DFT results

r2SCAN run on Sc6Sb5Se [C2/m] finished: shortest nearest-neighbor distance = 2.853 Å
PBEsol run on Cu2GeS3 [Fdd2] finished: mean atomic volume = 18.1 Å³/atom
HSE06 run on ZnSiO3 [Ibam], Se replacing O (site 1 of 3), 1 in 24 finished: theoretical maximum bandgap in the neighbourhood of the Fermi energy = 4.500 eV, theoretical HOMO-LUMO gap = 4.500 eV
PBEsol run on Ti3Sn2N5 [C2/m], (100) surface, 5.0 Å film finished: work function φ = 3.82 eV
HSE06 run on Ga2ZnAg4Ca [R-3m], (10-10) surface, 6.4 Å film finished: work function φ = 3.61 eV
PET-OMAD-S (machine-learned potential) run on Au4Cu2Li3 [C2/m] finished: Debye temperature ΘD from the average sound velocity = 231.3 K
PBEsol run on SnInTa4C2 [Amm2] finished: electronic density of states near the Fermi level (within about 0.4 eV) = 0.447 states/eV per atom
MACE-MPA-0 (machine-learned potential) run on Zr6O3N [R3] finished: mean atomic volume = 14.8 Å³/atom
SevenNet-l3i5 (machine-learned potential) run on Sn2GeSi11 [P1], As substituting for Sn (next to 2 Si and 2 Sn), 1 in 4 finished: substitution energy = -0.22 eV
HSE06 run on Al4NiIr2Ru [P4mm], neutral Ru-on-Ir antisite defect (14-fold site), 32-atom cell finished: electronic density of states near the Fermi level (within about 0.4 eV) = 0.171 states/eV per atom
HISS run on SnTi5, (100)-oriented film, about 8 Å thick, with Hf for the outermost Ti finished: work function φ = 4.20 eV
LDA run on Y2PTe [P63/mmc], (11-20) surface, 10.1 Å film finished: work function φ = 3.69 eV
r2SCAN run on NiFe3Mn3 [R3m], neutral vacant Fe site (next to 6 Fe, 5 Mn and 3 Ni), 28-atom cell, from the pure elements (remark: doubtful: the cell may not be fully relaxed) finished: formation energy = 0.66 eV
r2SCAN run on LaYAu4, (101) film, about 10 Å thick, with Cu for the outermost Au finished: electronic density of states near the Fermi level (within about 0.2 eV) = 0.625 states/eV per atom
TASK run on MgLa2GeO6 [R-3], Cu substituting for Mg, 1 in 4 finished: total spin moment ms of the cell = 1 μB, highest spin moment of any atom = 0.675 μB
LDA run on PtAl4Ge [P4/mmm], (101) surface, 10.3 Å film finished: work function φ = 4.12 eV
r2SCAN run on In2RbCsAs2O [Cm] finished: heat of formation = -0.93 eV atom⁻¹
HSE06 run on Tl2MgSiTe4 [I-42m], (100) surface, 16.7 Å film finished: theoretical band-gap energy = 1.32 eV
BEEF-vdW run on AlIn3P2As2 [C2], neutral vacant As site, 32-atom cell, from the pure elements (remark: doubtful: it includes the strain energy of another functional's geometry) finished: formation energy = 2.27 eV
PBEsol run on SrAgTeF [P4/nmm], (100) surface, 6.4 Å film finished: IP = 3.24 eV
r2SCAN run on In6PAs2Sb3 [Cm], neutral vacant In site (site 4 of 6), 24-atom cell finished: average nearest-neighbor outward relaxation at the defect site = -0.153 Å, largest displacement of a host atom = 0.440 Å
r2SCAN run on Pd5Zn4Al [P4/mmm], (110) surface, 6.6 Å film finished: work function φ = 4.75 eV
HSE06 run on V2GeO6 [C2/m], (100) surface, 20.6 Å film finished: theoretical band-gap energy = 0.00 eV
r2SCAN run on HfMn2Ga5 [C2/m] finished: a-axis lattice constant = 5.563 Å, b = 5.561 Å, lattice parameter c = 8.346 Å